Simulation summary

Task: estimate the GGA-PBE result for ordered Ga<sub>0.5</sub>Sc<sub>0.25</sub>Al<sub>0.25</sub>N [R3m].
Answer: hole effective mass (harmonic mean over directions) 0.683 m_0

Q: What does PBE+D3(BJ) give for CrI<sub>2</sub> (chromium iodide) [P2<sub>1</sub>] (+3% biaxial strain parallel to (010)) (remark: doubtful: the gap is so narrow that the bands may be inverted)?
A: The hole effective mass (harmonic mean over directions) is 1.960 m_0.

Q: What does GGA-PBEsol give for orthorhombic ZnGeN<sub>2</sub> [Pna2<sub>1</sub>] (+3% (001) biaxial strain, out-of-plane dimension fixed)?
A: The hole effective mass (harmonic mean over directions) is 0.363 m_0 and the average in-plane normal stress (+ tensile, − compressive) is 11.63 GPa.

Q: What does GLLB-SC give for BN [P-6m2] (+3% (0001) biaxial strain, out-of-plane dimension fixed) (remark: doubtful)?
A: The hole effective mass (harmonic mean over directions) is 1.597 m_0.

Task: estimate the r²SCAN result for YAl<sub>3</sub>N<sub>4</sub> (yttrium aluminum nitride) [P-43m].
Answer: hole effective mass (harmonic mean over directions) 1.458 m_0

Q: What does GGA-PBEsol give for InAlO<sub>3</sub> (indium aluminum oxide) [R3c] (+1% (11-20) biaxial strain, out-of-plane dimension fixed) (remark: doubtful)?
A: The hole effective mass (harmonic mean over directions) is 2.630 m_0.

Q: What does GGA-PBEsol give for ordered CuGaS<sub>1.5</sub>Se<sub>0.5</sub> [Pc]?
A: The hole effective mass (harmonic mean over directions) is 0.283 m_0 and the energy difference ΔE with respect to the C2 arrangement having 50% dissimilar-atom pairs is 1.077 meV atom⁻¹.

Q: What does GGA-PBE give for Pb4SSeTe2 [Pmm2] (-0.8% biaxial strain in the (010) plane) (remark: doubtful)?
A: The hole effective mass (harmonic mean over directions) is 0.119 m_0.

Q: What does rev-vdW-DF2 give for ordered W<sub>0.5</sub>Mo<sub>0.5</sub>O<sub>2</sub> [P-6m2]?
A: The hole effective mass (harmonic mean over directions) is 0.485 m_0, the G<sub>H</sub> is 58.01 GPa, the Hill-averaged Young's modulus is 147.0 GPa, the elastic stiffness coefficient c<sub>11</sub> is 500.7 GPa and the elastic stiffness coefficient c<sub>12</sub> is 173.1 GPa.

Q: What does GGA-PBEsol give for Li<sub>3</sub>NbS<sub>4</sub> (lithium niobium sulfide) [P-43m] (+2.25% biaxial strain parallel to (001)) (remark: doubtful)?
A: The hole effective mass (harmonic mean over directions) is 2.048 m_0.

Task: estimate the r²SCAN result for TiSiO<sub>4</sub> [Cmmm].
Answer: hole effective mass (harmonic mean over directions) 1.779 m_0

Q: What does GGA-PBE give for Pb<sub>3</sub>HfZr<sub>2</sub>O<sub>9</sub> (lead hafnium zirconium oxide) [Cmmm] (remark: doubtful)?
A: The hole effective mass (harmonic mean over directions) is 1.856 m_0.

Q: What does GGA-PBEsol give for TiSi<sub>2</sub>O<sub>6</sub> [C222]?
A: The hole effective mass (harmonic mean over directions) is 2.113 m_0.

Task: estimate the PW91 result for a sheet of Sb<sub>2</sub>SeTe<sub>2</sub>.
Answer: hole effective mass (harmonic mean over directions) 0.232 m_0

Q: What does revPBE give for GaB<sub>2</sub>As<sub>3</sub> [Imm2] (-0.5% biaxial strain parallel to (001))?
A: The hole effective mass (harmonic mean over directions) is 0.203 m_0, the strain-induced change in total energy is 0.536 meV atom⁻¹ and the average in-plane normal stress (+ tensile, − compressive) is -1.009 GPa.

Q: What does LDA (VWN) give for ordered AgCl<sub>0.5</sub>I<sub>0.5</sub> [P3m1]?
A: The hole effective mass (harmonic mean over directions) is 0.425 m_0.

Q: What does GGA-PBEsol give for Cu<sub>2</sub>ZrWO<sub>6</sub> (copper zirconium tungsten oxide) [R-3] (remark: doubtful)?
A: The hole effective mass (harmonic mean over directions) is 2.227 m_0.

Task: estimate the r²SCAN result for ordered Mg<sub>0.5</sub>Zn<sub>0.5</sub>Sn<sub>2</sub>O<sub>5</sub> [Amm2] (-1% biaxial strain parallel to (001)) (remark: doubtful).
Answer: hole effective mass (harmonic mean over directions) 1.526 m_0

Q: What does PBEsol+D3(BJ) give for ordered Ga<sub>0.5</sub>Al<sub>0.5</sub>P [Cm] ([010] axis strained uniaxially by +2.4%)?
A: The hole effective mass (harmonic mean over directions) is 0.344 m_0.

Q: What does GGA-PBE give for InSc<sub>2</sub>F<sub>9</sub> (indium scandium fluoride) [Cmmm] (remark: doubtful)?
A: The hole effective mass (harmonic mean over directions) is 4.109 m_0.

Q: What does LDA give for BaTiO<sub>3</sub> (barium titanium oxide) [Amm2] (-0.75% biaxial strain parallel to (010))?
A: The hole effective mass (harmonic mean over directions) is 1.208 m_0.

Q: What does optB86b-vdW give for Ti<sub>2</sub>N<sub>2</sub>O [Cmc2<sub>1</sub>] (remark: doubtful)?
A: The hole effective mass (harmonic mean over directions) is 1.972 m_0.

Task: estimate the WC result for YSc<sub>2</sub>InN<sub>4</sub> (yttrium scandium indium nitride) [I-4m2].
Answer: hole effective mass (harmonic mean over directions) 0.396 m_0

Q: What does GGA-PBE give for alpha-Rh<sub>2</sub>O<sub>3</sub> (+1.6% biaxial strain parallel to (0001))?
A: The hole effective mass (harmonic mean over directions) is 2.029 m_0, the strain-induced change in total energy is 5.274 meV atom⁻¹ and the average in-plane normal stress (+ tensile, − compressive) is 4.845 GPa.